| Formula | Symmetry | System | Functional | Remark | Result |
|---|---|---|---|---|---|
| ordered CdI₁.₅Cl₀.₅ | R3̄m, #166 | 2D form, 2 layers | MS2 | - | electron affinity 4.1 eV |
| alpha-Si3N4 | P31c | neutral Si interstitial, 28-atom cell, N-rich | PBE | - | energy of formation 8.3 eV |
| Sn₂Tl₃CsCl₁₂ | P4̄m2, #115 | - | r2SCAN+rVV10 | - | V/N 28 Å3/atom |
| CaMgF4 | P4/mmm | - | PET-MAD-S 1.6 (machine-learned potential) | - | V/N 12 Å3/atom |
| ordered GeS₀.₂Te₀.₈ | Cm, #8 | - | PET-MAD-S 1.6 (machine-learned potential) | - | polycrystalline shear modulus in the Voigt-Reuss-Hill approximation 21.42 GPa; isotropic Young's modulus in the Voigt–Reuss–Hill (VRH) scheme 51.89 GPa; Poisson's ratio νH in the Hill approximation 0.212; polycrystalline P-wave velocity 3.224 km/s; S-wave velocity of the polycrystalline material 1.950 km/s; elastic Debye temperature θD 214.7 K |
| CdHgZnTe3 | - | (010) film, about 9 Å thick ({100} on the underlying tetragonal axes) | RPBE | - | electron affinity 3.9 eV |
| SnTiS₄ (110) surface | Imma, #74 | 12.5 Å film | LDA | doubtful: it includes the strain energy of another functional's geometry | surface formation energy 0.4 J/m^2 |
| 2H-WSSe | P63mc | sheet, 4 layers | r2SCAN+D3(BJ) | - | cleaving energy 0.6 J/m^2 |
| ordered Al₀.₇₅In₀.₂₅P | P4̄3m, #215 | neutral lithium interstitial defect (Liᵢ), 32-atom cell, from the pure elements | PBEsol | - | energy of formation 0.3 eV |
| Zn₃BeS₄ | P4̄3m, #215 | - | PBE | - | hole conductivity effective mass (directional harmonic mean) 0.466 m0; polycrystalline shear modulus in the Voigt-Reuss-Hill approximation 39.21 GPa; isotropic Young's modulus in the Voigt–Reuss–Hill (VRH) scheme 100.2 GPa; max. Γ phonon freq. (computed cell) 480.3 1/cm; ΔE_mix vs. F4̄3m BeS and F4̄3m ZnS 21.89 meV/atom; Poisson's ratio νH in the Hill approximation 0.278 |
| CuAu-I ordered In₀.₅Ga₀.₅As | - | neutral gallium vacancy (V_Ga), 32-atom cell | LDA | - | average outward movement of the atoms coordinating the defect site -0.311 angstrom; maximum displacement of a host atom from its unrelaxed position 0.323 angstrom |
| ScRbO₂ | P6₃/mmc, #194 | - | r²SCAN | doubtful: it includes the strain energy of another functional's geometry | E_form -2.9 eV/atom |